Calculated properties

Q: What does DFT (PBE) give for CoFePt3Ni3 [P-4m2]?
A: The energy of formation is -0.1 eV/atom.

Q: What does MS2 give for GaP [P6_3/mmc]?
A: The energy of formation is 0.0 eV/atom.
In experiments on GaP (cubic, F-43m), the formation enthalpy is -102 kJ/mol.

Task: estimate the PBE+U result for Sr3Ni2WO9 [P-3m1].
Answer: energy of formation -2.3 eV/atom

Task: estimate the vdW-DF-cx result for MgZnSe2 [R-3m].
Answer: energy of formation -0.9 eV/atom

Task: estimate the DFT-LDA result for Ba2Zr2Ni3O8 [I4/mmm] (remark: doubtful: it includes the strain energy of another functional's geometry).
Answer: energy of formation -2.3 eV/atom

Q: What does r2SCAN meta-GGA give for Pb4CCl4 [I4/mmm]?
A: The energy of formation is -0.4 eV/atom.

Q: What does SevenNet-0 (machine-learned potential) give for HfGeSi2O8 [I-4]?
A: The energy of formation is -2.5 eV/atom.

Q: What does DFT (PBE) give for FePd [Pm-3m] (remark: not the ground state)?
A: The energy of formation is 0.0 eV/atom.

Task: estimate the DFT-LDA result for HfSi3C4 [P3m1] (remark: doubtful: it includes the strain energy of another functional's geometry).
Answer: energy of formation -0.1 eV/atom

Task: estimate the DFT (PBE) result for Fe3Co [Pmm2] (remark: doubtful: it includes the strain energy of another functional's geometry).
Answer: energy of formation 0.1 eV/atom

Task: estimate the RPBE result for Li4CoAuIn2 [R3m] (remark: doubtful: it includes the strain energy of another functional's geometry).
Answer: energy of formation -0.2 eV/atom

Task: estimate the BLYP result for Sc2V2PtCu [P4/mmm] (remark: doubtful: it includes the strain energy of another functional's geometry).
Answer: energy of formation -0.2 eV/atom